First-principles data

Hf3TiCN3 (I4mm)
functional: TPSS
remark: doubtful: it includes the strain energy of another functional's geometry
E_f: -1.68 eV per atom

ZrVW2N2 (Amm2)
functional: HSE06
E_f: -0.52 eV per atom

Sc4PAsBiSb (P2/m, No. 10)
functional: r2SCAN
E_f: -1.30 eV per atom

Ti2PdCu (P4/mmm, No. 123)
functional: AM05
E_f: -0.26 eV per atom